{"compound": "tetragonal niobium trialuminide (NbAl₃)", "space_group": "I4/mmm", "system": "Pt atom occupying a Nb lattice site (PtNb)", "method": "optB86b-vdW on r2SCAN geometries", "remark": "not checked against measurements", "solution energy (against bulk Pt and bulk Nb) [eV]": 0.35}
{"compound": "hexagonal Ta₅N₆", "space_group": "P6₃/mcm", "system": "Re interstitial (Reᵢ)", "method": "r2SCAN meta-GGA", "remark": "not checked against measurements; the ideal crystal is unstable in this method", "solution energy (against bulk Re) [eV]": 4.40}
{"compound": "amorphous In2O3", "system": "O atom (bonded to 4 In; 2.65 Å from the defect) at an O vacancy with one H 2.8 Å away (charge -1; as H on metal; the missing O was bonded to 4 In; the metals nearest to the vacant site are In at 1.8 Å, In at 2.1 Å, In at 2.1 Å, In at 2.6 Å and In at 3.7 Å)", "method": "LAK on r2SCAN geometries", "remark": "such values missed their lab check; a learned potential made the glass; it may ionize in a larger cell; metals trap two of the electrons, and in HSE06 such forms are almost never as stable as charge +1; the sign means little, as η is near 1", "quadrupole coupling C_Q of ¹⁷O [MHz]": -2.41}
{"compound": "cubic aluminium arsenide (AlAs)", "space_group": "F4̄3m", "system": "aluminum vacancy in the core of the 90° Al-core Shockley partial, Burgers vector 1/6⟨112⟩, line along ⟨110⟩, glide plane (111), core structure: glide set, with the double-period reconstruction, one defect per 16.1 Å of line", "method": "HSE06 on r2SCAN geometries", "remark": "the same calculation in r2SCAN missed its lab check in Si; includes the potential of a charged line, which depends on the cell", "binding energy to the dislocation (positive if they attract, Fermi level at mid-gap, charge +1 at the core and -2 in the bulk) [eV]": 3.57, "binding energy to the dislocation (positive if they attract, charge +1) [eV]": 4.09, "binding energy to the dislocation (positive if they attract, charge -1) [eV]": 2.26}
{"compound": "HfO₂(001) (monoclinic, clean surface)", "system": "surface Hf atom (bonded to 6 O, and to O of the adsorbate; 1.1 Å below the adsorbate-free surface's top heavy atom) beside intact adsorbed hexafluoroacetylacetone (enol), adsorbate coverage of 0.95 per nm²", "method": "HSE06 ΔSCF on r2SCAN+rVV10 geometries", "remark": "its lab check passed, but had no case like this; the surface is metastable, as it has a lower form; its calibration, in a metal, may not carry over; at best metastable, as a reacted form is lower; a bond of the surface opens; less sure for a transition metal in a compound", "core-level Hf 4f7/2 binding energy (from the vacuum level of the adsorbate-free surface, calibrated to one measured line) [eV]": 22.26}
{"compound": "α-cristobalite SiO2(101) with 4.9 single silanols per nm²", "system": "C atom (in C5H7NiO2; bonded to O and 2 C; one of 2 alike) of the adsorbed product of the step O-H* + Ni(acac)2 → O-Ni(acac)* + Hacac, coverage 0.61 per nm²", "method": "PBEsol ΔSCF on r2SCAN+rVV10 geometries", "remark": "not checked against measurements; the product may have lower forms", "core-level C 1s binding-energy shift (relative to C bonded to O and 2 C in gaseous Ni(acac)2) [eV]": 0.66}
{"compound": "interstitial F at the coincidence interface of Si-terminated CoSi2(111) with N-terminated wurtzite AlN(000-1)", "system": "1 solute per 1.10 nm², 9:13 surface unit cell match, twist angle 13.9°, AlN strain 0.7% and 0.7%", "method": "r2SCAN meta-GGA", "remark": "not checked against measurements; an idealized interface, with no sites tried inside the AlN; a lower, rearranged form isn't counted; a lower, rearranged form on a fracture surface isn't counted; the conductor would break within itself first; includes a transfer of charge that parted faces wouldn't have", "free-surface segregation energy from its most stable form, which pushes one Co off its site into an interstice, in bulk CoSi2 (negative if bound) (solute on the AlN fracture surface) [eV]": -1.83}
{"compound": "Si2Cl6 adsorbed on Si-terminated tetragonal MoSi2(112) precovered with 12.1 F per nm²", "system": "1.24 nm² cell", "method": "rev-vdW-DF2", "remark": "the surface itself rearranges; may include a further rebuilding of the surface", "net Bader charge on the adsorbate [e]": 0.06, "work function change on adsorption [eV]": -0.33, "highest harmonic wavenumber of the adsorbate [cm-1]": 587}